Computed values

Crystal  Space group  Case  Functional  Remark  Result
Co(0001) surface, no adsorbates or surface termination groups  -  reaction WF6 → WF5* + F* (dissociative adsorption), 0.84 nm² cell  rev-vdW-DF2//r²SCAN+rVV10  not checked against measurements  reaction energy ΔE, separated reactants → product -0.34 eV; reaction energy at the most stable site found, from separated reactants to product -0.52 eV
wurtzite gallium(III) nitride  -  Al atom occupying a Ga lattice site neighboring a Ga-site vacancy, net spin 2 μB at charge +1 and 3 μB at charge 0, in a metastable form at charge +1  r2SCAN meta-GGA  may be a broken-symmetry spin state; the spin is unsure; such values missed their lab check  structural relaxation energy of the q = +1 state from the atomic positions of the q = 0 state 0.29 eV; Huang–Rhys factor S for relaxation in charge state +1 from the geometry of charge state 0 6.3; 1D effective phonon energy ħΩ, charge +1, +1/0 CCD 31 meV; structural relaxation energy of the q = 0 state from the atomic positions of the q = +1 state 0.30 eV; Huang–Rhys factor S for relaxation in charge state 0 from the geometry of charge state +1 6.6; 1D effective phonon energy ħΩ, charge 0, +1/0 CCD 31 meV
W(NH$_{2}$)$_{2}$F$_{4}$ + NH$_{3}$ → W(NH$_{2}$)$_{3}$F$_{3}$ + HF (gas-phase protonolysis)  -  -  transition-state theory with Eckart tunneling on ωB97M-V//ωB97X-D3(BJ)  this method missed its lab check on rates  log10 of the fraction of collisions leading to reaction at 100 °C (high-pressure limit) -15.7; log10 of the fraction of collisions leading to reaction at 200 °C (high-pressure limit) -13.5; log10 of the fraction of collisions leading to reaction at 300 °C (high-pressure limit) -12.1; log10 of the fraction of collisions leading to reaction at 400 °C (high-pressure limit) -11.1
O$_{2}$ adsorbed on α-cristobalite SiO$_{2}$(101) with 4.9 Cl per nm²  -  coverage 0.61 per nm², intact  r²SCAN+rVV10  -  E$_{def}$(surface) 0.00 eV; distortion energy of the adsorbate, E$_{dist}$,ads 0.00 eV; ΔE$_{int}$ of the deformed adsorbate and slab -0.14 eV; nonlocal dispersion contribution to the adsorption energy -0.11 eV; zero-point energy change upon adsorption (ΔZPE) 0.02 eV; highest adsorbate harmonic frequency 1624 1/cm
SiH$_{3}$CH$_{3}$* → CH$_{3}$* + SiH$_{3}$* over CoSi(100) terminated by Co and Si, Cl precoverage 8.5 nm⁻²  -  1.17 nm² cell  rev-vdW-DF2  the saddle has no imaginary mode on a rigid slab; the layer rearranges into a higher form than its reference, and a lower one may exist  C-Si bond length in the transition state (breaking bond) 2.35 angstrom; net adsorbate charge at the transition state from Bader analysis 0.07 e; E$_{ZPE}$(TS) − E$_{ZPE}$(IS) 0.00 eV
isolated Pt adatom on Al(111) under 1.5% biaxial compressive strain  -  -  r²SCAN+rVV10  not checked against measurements  E$_{d}$ (hopping, easiest direction) 0.101 eV; adatom–surface atom exchange barrier, E$_{ex}$ 0.572 eV
V_O–NH complex near the m-HfO$_{2}$(001)/a-SiO$_{2}$ interface  -  6.2 Å into the amorphous SiO2 from interface 1  r2SCAN meta-GGA  one site in one model; not checked against measurements  passivation reaction energy (negative if exothermic) exchanging atoms with N2 molecules and H2 molecules (Fermi level at mid-gap of monoclinic HfO2) -2.43 eV; passivation reaction energy (negative if exothermic) from NH3, releasing H2 (Fermi level at mid-gap of monoclinic HfO2) -1.44 eV
zirconium  #194  Cr in solid solution  PBEsol on r²SCAN geometries  the same calculation in r2SCAN missed its lab check  equilibrium E$_{a}$ for interstitial diffusion, from the ground-state site 0.84 eV
H adatom added to Al/Rh-terminated RhAl(110) precovered with H at 11.9 nm⁻²  -  1.01 nm² cell  rev-vdW-DF2  -  net Bader charge of the adsorbate -0.28 e; adsorption-induced work function change -0.10 eV; largest harmonic frequency of the adsorbed species 1774 1/cm
alpha-Al2O3  R-3c  La on Al's site next to a vacancy of O, net spin 0 μB at charge +2 and 1 μB at charge +1, in a metastable form at charge +2  HISS  such values missed their lab check  luminescence band width at 0 K for capture of an electron by the defect with charge +2 0.70 eV; emission FWHM at 0 K for hole capture in charge state +1 0.71 eV
4H-SiC(0001) with one OH on every top-layer Si atom  -  ordered monolayer of the silanetriol C6H7F9O3Si (O-H* + R-Si(OH)3 → O-Si(OH)2R* + H2O, R = 1H,1H,2H,2H-perfluorohexyl)  optB88-vdW on rev-vdW-DF2 geometries  not checked against measurements; on the hexagonally stacked one of this polytype's two terraces; the silanes aren't cross-linked; a small difference, which magnifies errors  ΔE per added molecule (2.44 → 3.05 molecules/nm², ΔE < 0 favorable) -1.4 eV; ΔE per added molecule (3.05 → 3.49 molecules/nm², ΔE < 0 favorable) -1.1 eV
amorphous In-Ga-Zn oxide (In:Ga:Zn = 2:1:3)  -  O atom (bonded to 1 In, 1 Ga and 2 Zn; 3.19 Å from the defect) at an O vacancy holding one H (charge -1; as H on metal; the missing O was bonded to 1 In and 3 Zn; nearest metals Zn at 2.0 Å, Zn at 2.2 Å, In at 2.2 Å, Zn at 2.4 Å and Zn at 3.2 Å)  r2SCAN meta-GGA  not checked against measurements; a learned potential made the glass; it may ionize in a larger cell; metals trap two of the electrons, and in HSE06 such forms are almost never as stable as charge +1; without the cell's charged background, about 0.2 eV higher per unit of positive charge; with the core hole its sign may differ  O 1s binding energy shift in the initial-state approximation, relative to the O mean in the pristine film -0.69 eV; defect-induced initial-state shift in the O 1s binding energy of the same atom 0.00 eV